Calculated properties

NaLi2Co3O6 (C2/m) by GGA-PBE → energy of mixing from LiCoO2 and NaCoO2 in the R-3m structure 20.81 meV/atom